DFT results

NbRhCo4 (F-43m) | DFT (r2SCAN) | density of states within about 0.2 eV of the Fermi level 0.971 states/eV per atom | spin polarisation near the Fermi level -54.33 % | largest spin moment on one atom 1.908 μB
WNi4 (I4/m), +2% uniaxial strain along [100] | OFR2 | calculated band gap 0.00 eV
ordered Hg0.2Cd0.8Se0.2Te0.8 (R3m), +0.75% equibiaxial strain in (0001) | DFT-PBEsol (remark: without LO-TO splitting) | highest zone-center phonon 179 cm⁻¹
Mo2TiSi3 (Amm2), under uniaxial strain of -1.5% in the [010] direction | DFT (r2SCAN) | lattice constant a 4.560 Å | lattice constant b 4.502 Å | lattice constant c 8.227 Å | density 6.371 g/cm³ | mean distance to the nearest neighbour 2.605 Å | shortest distance from Mo to its first shell of neighbours 2.557 Å
RbCu4S3 (P4/mmm) | DFT-PBEsol | elastic constant C33 67.91 GPa | elastic constant C44 24.44 GPa | Poisson's ratio (Hill average) 0.306 | longitudinal speed of sound in a polycrystal 3.990 km/s | transverse speed of sound in a polycrystal 2.109 km/s | elastic Debye temperature 271.3 K
SnO (Pca21), at p = 4 GPa | DFT (LDA) | lowest optical phonon at the zone centre (negative if imaginary) 56.97 cm⁻¹
LiZrSe2 (P-3m1) | HSEsol | lowest optical phonon at the zone centre (negative if imaginary) 149.9 cm⁻¹
TaW2VP4 (C2) | SevenNet-0 (machine-learned potential) (remark: without LO-TO splitting) | highest zone-center phonon 339 cm⁻¹